With transition-state theory on optB88-vdW//r2SCAN+rVV10, we obtain for the reaction W(CO)6 → W(CO)5* + CO at a full inhibitor layer of (dimethylamino)trimethylsilane (bound by SiMe3(NMe2) + H* → SiC3H9* + C2H7N; 2.8 per nm²), less one molecule per cell, on amorphous SiO2 surface with an OH density of 4.1 nm⁻² (A = 1.45 nm², P = 10 Pa) (remark: not checked against measurements; one patch of a glass that a learned potential made; the slab has a lower form; with estimated vibrations) an Arrhenius Ea of the reaction from the adsorbed state at 250 °C of 1.59 eV, a log k (base 10, k in s⁻¹) for the surface reaction from the adsorbed state at 250 °C of -3.2, a log kb (base 10, backward reaction, s⁻¹) at 250 °C of 8.3, an activation energy from the local Arrhenius slope for gaseous product desorption at 250 °C of 0.13 eV, a 250 °C desorption rate constant of the gaseous product, as log10(k/s⁻¹) of 12.4 and a log10 of the probability of reaction per gas-surface collision at 250 °C of -13.1.
Calculations on the reaction O-H* + Ru(acac)2(CO)2 → O-Ru(acac)(CO)2* + Hacac (Ru(acac)2(CO)2 = bis(acetylacetonato)dicarbonylruthenium) on β-Si3N4(0001) surface with OH and NH densities of 6.0 and 6.0 nm⁻², respectively (A = 1.50 nm², P = 10 Pa) with transition-state theory on r2SCAN+rVV10 (remark: this method missed its lab check on sticking probabilities; the saddle may be that of another motion; the slab has a lower form) yield an Arrhenius Ea of the reaction from the adsorbed state at 250 °C of 1.18 eV, a log10 A (s⁻¹), reaction from the adsorbed state, 250 °C of 13.2, a log k (base 10, k in s⁻¹) for the surface reaction from the adsorbed state at 250 °C of 1.8, a log kb (base 10, backward reaction, s⁻¹) at 250 °C of 9.5 and a log10 of the probability of reaction per gas-surface collision at 250 °C of -10.1.
With transition-state theory on optB88-vdW//r2SCAN+rVV10, we obtain for the reaction Ru(EtCp)2 → C14H17Ru* + H* (by C-H scission; Ru(EtCp)2 = bis(ethylcyclopentadienyl)ruthenium) at a full inhibitor layer of pentanenitrile (bound by BuCN → C5H8N* + ½ H2; 2.5 per nm²), less one molecule per cell, on clean Ru(0001) (A = 1.57 nm², P = 10 Pa) (remark: not checked against measurements; with estimated vibrations) an Arrhenius Ea of the reaction from the adsorbed state at 250 °C of 0.93 eV, a log k (base 10, k in s⁻¹) for the surface reaction from the adsorbed state at 250 °C of 4.1, a log kb (base 10, backward reaction, s⁻¹) at 250 °C of 6.3 and a log10 of the probability of reaction per gas-surface collision at 250 °C of -1.7.
Calculations on the reaction C4H10O3P* + H2 → BuPO3H2 + H* at a full inhibitor layer of butylphosphonic acid (bound by BuPO3H2 → PC4H10O3* + ½ H2; 5.4 per nm²) on clean Cu(111) (A = 1.48 nm², P = 10 Pa) with transition-state theory on r2SCAN+rVV10 (remark: this method missed its lab check on layers' densities and losses; includes a rearrangement of the surface; other bonds change too; the saddle may be that of another motion; the top comes before the co-reactant splits) yield an Arrhenius Ea of the reaction from the adsorbed state at 250 °C of 0.97 eV, a log10 A (s⁻¹), reaction from the adsorbed state, 250 °C of 9.3 and a log k (base 10, k in s⁻¹) for the surface reaction from the adsorbed state at 250 °C of -0.1.
With transition-state theory on r2SCAN+rVV10, we obtain for the reaction O-[C6H11]* + HfCl4 → O-HfCl3* + [C6H11]Cl at a full inhibitor layer of 3-hexyne (bound by hexyne + H* → C6H11*; 2.7 per nm²) on amorphous MoO3 with 4.1 OH per nm² (a model of molybdenum's native oxide) (1.46 nm² cell, gas at 10 Pa) (remark: not checked against measurements; from a constrained structure, not a true saddle; its electronic state is in doubt; one patch of a glass that a learned potential made; other bonds change too; with estimated vibrations) an Arrhenius Ea of the reaction from the adsorbed state at 250 °C of 0.55 eV, a log10 A (s⁻¹), reaction from the adsorbed state, 250 °C of 13.6, a log k (base 10, k in s⁻¹) for the surface reaction from the adsorbed state at 250 °C of 8.3, a log kb (base 10, backward reaction, s⁻¹) at 250 °C of 11.8 and a log10 of the probability of reaction per gas-surface collision at 250 °C of -0.3.
Calculations on the reaction O-H* + SiMe3(NMe2) → O-SiMe3* + HNMe2 (SiMe3(NMe2) = (dimethylamino)trimethylsilane) on hydroxylated monoclinic HfO2(-111), with 2.3 terminal OH and 2.3 bridging OH per nm² (1.31 nm² cell, gas at 10 Pa) with transition-state theory on HSE06-D3(BJ)//r2SCAN+rVV10 (remark: r2SCAN+rVV10 missed its lab check on sticking probabilities; the adsorbed and transition states count from slightly different forms of the surface; the reference surface relaxed to a lower form) yield an Arrhenius Ea of the reaction from the adsorbed state at 250 °C of 0.79 eV and a log k (base 10, k in s⁻¹) for the surface reaction from the adsorbed state at 250 °C of 5.1.
With transition-state theory on optB88-vdW//r2SCAN+rVV10, we obtain for the reaction HfCp2Cl2 → Hf(C5H5)2Cl* + Cl* (HfCp2Cl2 = dichlorobis(cyclopentadienyl)hafnium) at a full inhibitor layer of aniline (bound by aniline → C6H6N* + ½ H2; 2.0 per nm²), less one molecule per cell, on clean W(110) (A = 1.48 nm², P = 10 Pa) (remark: not checked against measurements; with estimated vibrations) an Arrhenius Ea of the reaction from the adsorbed state at 250 °C of 0.36 eV, a log k (base 10, k in s⁻¹) for the surface reaction from the adsorbed state at 250 °C of 9.6, a log kb (base 10, backward reaction, s⁻¹) at 250 °C of 8.0 and a log10(r_fwd / s⁻¹) per site at 250 °C, reverse reaction neglected of 4.1.
With transition-state theory on r2SCAN+rVV10, we obtain for the reaction MoO2Cl2 → MoO2Cl* + Cl* at a full inhibitor layer of trimethoxy(phenyl)silane (bound by SiPh(OMe)3 → SiC8H11O2* + CH3O*; 1.1 per nm²), less one molecule per cell, on TiN(100) (clean surface) (A = 1.78 nm², P = 10 Pa) (remark: not checked against measurements; with estimated vibrations) an Arrhenius Ea of the reaction from the adsorbed state at 400 °C of 0.70 eV, a log10 A (s⁻¹), reaction from the adsorbed state, 400 °C of 13.2, a log k (base 10, k in s⁻¹) for the surface reaction from the adsorbed state at 400 °C of 8.0, a log kb (base 10, backward reaction, s⁻¹) at 400 °C of 9.4 and a log10(r_fwd / s⁻¹) per site at 400 °C, reverse reaction neglected of 4.2.
Calculations on the reaction Ru(tmm)(CO)3 → Ru(tmm)(CO)2* + CO* (Ru(tmm)(CO)3 = tricarbonyl(trimethylenemethane)ruthenium) at a full inhibitor layer of butanethiol (bound by BuSH → C4H9S* + ½ H2; 5.4 per nm²) on clean Pt(111) (A = 1.67 nm², P = 10 Pa) with transition-state theory on rev-vdW-DF2//r2SCAN+rVV10 (remark: not checked against measurements; from a constrained structure, not a true saddle; with estimated vibrations) yield an Arrhenius Ea of the reaction from the adsorbed state at 250 °C of 3.86 eV, a log k (base 10, k in s⁻¹) for the surface reaction from the adsorbed state at 250 °C of -25.4 and a log10 of the probability of reaction per gas-surface collision at 250 °C of -40.8.
Calculations on the reaction Ru(tmm)(CO)3 → Ru(tmm)(CO)3* (between the inhibitors; Ru(tmm)(CO)3 = tricarbonyl(trimethylenemethane)ruthenium) at a full inhibitor layer of (dimethylamino)trimethylsilane (bound by SiMe3(NMe2) → SiC5H14N* + ½ H2; 2.0 per nm²) on clean Mo(110) (A = 1.54 nm², P = 10 Pa) with transition-state theory on rev-vdW-DF2//r2SCAN+rVV10 (remark: not checked against measurements; from a constrained structure, not a true saddle; its electronic state is in doubt; the inhibitors move aside, over an unknown barrier; the top may be a constrained point on the way into the layer; with estimated vibrations) yield an Arrhenius Ea of the reaction from the adsorbed state at 250 °C of 0.55 eV and a log k (base 10, k in s⁻¹) for the surface reaction from the adsorbed state at 250 °C of 6.2.
Calculations on the reaction O-H* + Ru(tmm)(CO)3 → O-Ru(CO)3(tmm·H)* (Ru(tmm)(CO)3 = tricarbonyl(trimethylenemethane)ruthenium) at a full inhibitor layer of butanal (bound by butanal + H* → C4H9O*; 3.0 per nm²), less one molecule per cell, on hydroxylated m-ZrO2(-111) with 4.5 bridging OH/nm² (A = 1.33 nm², P = 10 Pa) with transition-state theory on optB88-vdW//r2SCAN+rVV10 (remark: not checked against measurements; from a constrained structure, not a true saddle; the true top may be higher; with estimated vibrations) yield an Arrhenius Ea of the reaction from the adsorbed state at 250 °C of 1.10 eV, a log k (base 10, k in s⁻¹) for the surface reaction from the adsorbed state at 250 °C of 3.4, a log kb (base 10, backward reaction, s⁻¹) at 250 °C of 6.4 and a log10(r_fwd / s⁻¹) per site at 250 °C, reverse reaction neglected of -0.4.
Calculations on the reaction O-H* + MoCl5 → O-MoCl4* + HCl at a full inhibitor layer of acetic acid (bound by AcOH + OH* → C2H3O2* + H2O; 5.4 per nm²) on amorphous Al2O3 surface with an OH density of 7.2 nm⁻² (A = 1.11 nm², P = 10 Pa) with transition-state theory on r2SCAN+rVV10 (remark: not checked against measurements; a higher saddle may lie on the way; a surface atom is drawn up, over an unknown barrier; an unconfirmed saddle; one patch of a glass that a learned potential made; other bonds change too; the reference layer relaxed to a lower form; the slab has a lower form; with estimated vibrations) yield an Arrhenius Ea of the reaction from the adsorbed state at 400 °C of 2.91 eV, a log10 A (s⁻¹), reaction from the adsorbed state, 400 °C of 13.2, a log k (base 10, k in s⁻¹) for the surface reaction from the adsorbed state at 400 °C of -8.6 and a log10 of the probability of reaction per gas-surface collision at 400 °C of -19.1.